- diamond cubic Si (space group Fd-3m), cerium on a lattice site: r²SCAN (remark: may be far off, from a poor partition) Bader charge on Ce for defect charge state q = +1 1.37 e, Bader charge on Ce for defect charge state q = 0 1.38 e, Bader charge on Ce for defect charge state q = -1 1.39 e
- monoclinic HfO2 (space group P21/c), Ce on Hf's site: r²SCAN Bader charge on Ce for defect charge state q = 0 2.41 e, Bader charge on Ce for defect charge state q = -1 2.11 e